Calculated properties

DFT (PBEsol) run on amorphous Si₃N₄ with 4.3 NH₂/nm² and 4.3 NH/nm², band of the bend of NH bonded to Hf and Si (one mode per cell) at the reacting site after the step N-H* + Hf(NMe2)4 → N-Hf(NMe2)3* + HNMe2, 1.2 nm² supercell (remark: not checked against measurements; one small patch, and a learned potential made the glass; the product may have lower forms) finished: infrared intensity per cell for polarization perpendicular to the surface = 25 km/mol
DFT (r2SCAN) run on am-InGaZnO₄, Zn atom (neighbours O at 1.92, 2.00 and 2.01 Å; nearest metal Ga at 2.89 Å; 1.97 Å from the defect) at an O vacancy holding one H (charge 0; as H on metal; the missing O was bonded to 1 Ga and 2 Zn; nearest metals Zn at 1.8 Å, Ga at 1.9 Å, Zn at 2.0 Å, Zn at 2.7 Å and Zn at 3.3 Å) (remark: a learned potential made the glass; it may ionize in a larger cell; this form is never the stable one in HSE06) finished: local s spin magnetization inside the PAW sphere = 0.015 electrons, p component of the local spin magnetization in the PAW sphere = 0.024 electrons, atomic d spin population ρ_d within the PAW radius = 0.014 electrons